DFT results

According to r2SCAN meta-GGA, Ir3O5 (Pmn21) has an atomic volume of 10.9 Å³/atom. According to r2SCAN meta-GGA, TlCuFe2Se2S2 (I-4m2) has an atomic volume of 21.7 Å³/atom. At the r2SCAN meta-GGA level, Fe8Rh3Pd (Immm) shows an atomic volume of 13.0 Å³/atom. At the r2SCAN+U+rVV10 level, Mn2VO(PO4)2 (I4cm) shows an atomic volume of 13.5 Å³/atom. At the r2SCAN meta-GGA level, Ag2InGe (Cmmm) shows an atomic volume of 20.0 Å³/atom. According to r2SCAN meta-GGA, Ca2SnSiTe6 (I-42m) has an atomic volume of 34.7 Å³/atom. According to r2SCAN meta-GGA, BaPdAl2O5 (Cmcm) has an atomic volume of 13.3 Å³/atom. According to r2SCAN meta-GGA, Ca3Sn (Pm-3m) has an atomic volume of 31.2 Å³/atom. According to r2SCAN+U, CuFeSc2O6 (Amm2) has an atomic volume of 11.0 Å³/atom. According to r2SCAN meta-GGA, GeMo2N4 (Cm) has an atomic volume of 11.2 Å³/atom. At the r2SCAN meta-GGA level, Ga2HfTaN5 (Pca21) shows an atomic volume of 12.2 Å³/atom. According to r2SCAN meta-GGA, In3O4 (P21/c) has an atomic volume of 14.5 Å³/atom.